Ca<sub>3</sub>Ga<sub>2</sub>As<sub>4</sub> in C2/c; DFT (r2SCAN); average distance from Ga to its 4 nearest neighbors: 2.481 Å
Hf<sub>2</sub>CrIn in P4/mmm, uniaxially strained by +1.6% along [100]; DFT-PBEsol (remark: doubtful: differences from other cells or methods may come from unequal k-meshes, smearings or other settings; without LO-TO splitting); highest phonon wavenumber at q = 0 (without LO–TO splitting): 206 cm-1
brownmillerite Ca<sub>2</sub>Al<sub>2</sub>O<sub>5</sub>; hybrid DFT (HSE06); calculated energy gap: 5.3 eV
LaCoNiP<sub>2</sub> in I-4m2, +1% (001) biaxial strain; HSE12 (remark: doubtful: it relaxed to a cell whose proportions differ from the given one's by over 8%); net spin moment: 0.4 μB/atom